DFT results

Crystal & Symmetry & Case & Method & Density of states within about 0.4 eV of the Fermi level [states/eV per atom] \\
\hline
Sb4P3Cl3 & Pm & - & PBE+D3(BJ) & 0.157 \\
Cu1 O6 Sn5 & No. 99 & N substitutional on O (N(O)) (site 1 of 3), x_N = 16.7% & TPSS & 0.188 \\